PBEsol run on NbS2H, Se substituting for S in a sheet, 1 in 18 (remark: doubtful) finished: electron affinity χ = 4.3 eV